PET-OMat-S (machine-learned potential) run on Mg-Pt-In compound Mg3Pt2In2 (R-3m) finished: ΔE_f = -0.57 eV atom⁻¹
DFT (PBEsol) run on C4SiTa2Zr (P3m1) (remark: without LO-TO splitting) finished: highest phonon wavenumber at q = 0 (without LO–TO splitting) = 700 cm-1